Crystal  Space group  Theory  Electronic density of states near the Fermi level (within about 0.2 eV) [states/eV per atom]
NbCo3Si4  R3  DFT-PBEsol  0.828